{"compound": "gaseous ReF5", "system": "name: rhenium pentafluoride", "method": "ωB97M-V//ωB97X-D3(BJ)", "Re 5d character of the orbital vacated on vertical ionization [%]": 61, "F 2p character of the orbital vacated on vertical ionization [%]": 35, "r_rms (ionized orbital, vertical ionization) [Å]": 1.4}
{"compound": "gaseous ReF3", "system": "name: rhenium trifluoride", "method": "ωB97M-V//ωB97X-D3(BJ)", "Re 5d character of the orbital vacated on vertical ionization [%]": 67, "Re 6s character of the orbital vacated on vertical ionization [%]": 31, "r_rms (ionized orbital, vertical ionization) [Å]": 1.4}